Computed values

compound & case & method & remark & energy change on reactive adsorption of the gas-phase molecule (negative if exothermic) [eV] \\
\hline
PCl$_3$ on O-precovered Ir(111) (quarter monolayer, fcc hollows, 2×2 periodicity) & coverage 0.98 per nm², reacted: split into PCl2 (on Ir and O) and Cl (on Ir), 1 P-Cl bond opened & rev-vdW-DF2 & not checked against measurements; other products may be lower & -3.02 \\
Al(NMe2)3 adsorbed on hydroxylated anatase TiO2(001), with 4.7 terminal OH per nm² & coverage 0.78 per nm², reacted: AlC6H20N3 (with H2 from the surface, on O) & rev-vdW-DF2//r²SCAN+rVV10 & not checked against measurements; the real surface's reconstruction is left out; counts from the monomer, though the vapour can be largely dimers; other products may be lower & -3.27 \\